DFT results

We ran r2SCAN+rVV10 with HSE06 band edges on interstitial Mo in 3R-MoTe2 (space group R3m) (remark: further charges may be stable) and found that its E_ZPL (electron capture, initial charge +2) is 0.88 eV, its lattice reorganization energy λ (e⁻ capture, initial q = +2) is 0.04 eV, its luminescence band maximum for radiative capture of an electron by the defect with charge +2 is 0.84 eV and its FWHM at room temperature of the luminescence from electron capture by a centre of charge +2 is 0.11 eV.
We ran r2SCAN with HSE06 band edges on Mo on V's site in AgMgVO4 (space group Pnma) (remark: further charges may be stable) and found that its E_ZPL (hole capture, initial charge 0) is 2.96 eV, its relaxation energy for hole capture in charge state 0 is 0.80 eV, its average phonon energy for hole capture in charge state 0 is 74 meV, its HR factor S, lower limit (h⁺ capture, charge state 0) is 10.8, its classical NMP hole-capture barrier (initial charge state 0) is 1.46 eV and its peak emission energy Eem for hole capture at charge 0 (if radiative) is 2.16 eV.
When a Te antisite on the Cd site (TeCd) in Cd3Te2Se (space group Cc) (position 4a, x/a = 0.0, y/b = 0.24, z/c = 0.52) is calculated with r2SCAN+rVV10 with HSE06 band edges, the E_ZPL (electron capture, initial charge +1) is 0.84 eV, the lattice reorganization energy λ (e⁻ capture, initial q = +1) is 0.35 eV, the mean energy of the phonons coupled to electron capture by a center of charge +1 is 15 meV, the lower bound on the HR factor for electron capture at charge +1 is 24.0, the classical activation energy for non-radiative electron capture by a centre of charge +1 is 0.17 eV and the luminescence band maximum for radiative capture of an electron by the defect with charge +1 is 0.49 eV.
We ran r2SCAN with HSE06 band edges on a Ca dopant on a Cs site (CaCs) in beta-caesium sulphate (4c (0.33, 0.25, 0.91)) (remark: further charges may be stable) and found that its E_ZPL (hole capture, initial charge 0) is 5.22 eV, its relaxation energy for hole capture in charge state 0 is 3.86 eV, its average phonon energy for hole capture in charge state 0 is 46 meV, its HR factor S, lower limit (h⁺ capture, charge state 0) is 84.3, its classical NMP hole-capture barrier (initial charge state 0) is 0.12 eV and its peak emission energy Eem for hole capture at charge 0 (if radiative) is 1.35 eV.
We ran r2SCAN with HSE06 band edges on a F dopant on a S site (FS) in Ag2LiPS4 (space group I-42m) and found that its E_ZPL (hole capture, initial charge 0) is 1.55 eV and its relaxation energy for hole capture in charge state 0 is 1.31 eV.
We ran r2SCAN with HSE06 band edges on a C dopant on a Hf site (CHf) in monoclinic hafnium dioxide (space group P2_1/c) and found that its E_ZPL (hole capture, initial charge -2) is 4.04 eV, its relaxation energy for hole capture in charge state -2 is 2.79 eV, its average phonon energy for hole capture in charge state -2 is 45 meV, its HR factor S, lower limit (h⁺ capture, charge state -2) is 62.2, its classical NMP hole-capture barrier (initial charge state -2) is 0.14 eV and its peak emission energy Eem for hole capture at charge -2 (if radiative) is 1.25 eV.
We ran r2SCAN+rVV10 with HSE06 band edges on a Rb antisite on the Dy site (RbDy) in DyRbS2 (space group R-3m) (remark: further charges may be stable) and found that its E_ZPL (electron capture, initial charge -1) is 2.17 eV, its lattice reorganization energy λ (e⁻ capture, initial q = -1) is 0.53 eV, its mean energy of the phonons coupled to electron capture by a center of charge -1 is 21 meV, its lower bound on the HR factor for electron capture at charge -1 is 24.9, its classical activation energy for non-radiative electron capture by a centre of charge -1 is 1.25 eV and its luminescence band maximum for radiative capture of an electron by the defect with charge -1 is 1.64 eV.
We ran hybrid DFT (HSE06) on Al on Si's site in Ge3SiO8 (space group P3221) (remark: further charges may be stable) and found that its E_ZPL (electron capture, initial charge 0) is 4.48 eV, its lattice reorganization energy λ (e⁻ capture, initial q = 0) is 1.25 eV, its mean energy of the phonons coupled to electron capture by a center of charge 0 is 73 meV, its lower bound on the HR factor for electron capture at charge 0 is 17.1, its classical activation energy for non-radiative electron capture by a centre of charge 0 is 2.09 eV and its luminescence band maximum for radiative capture of an electron by the defect with charge 0 is 3.23 eV.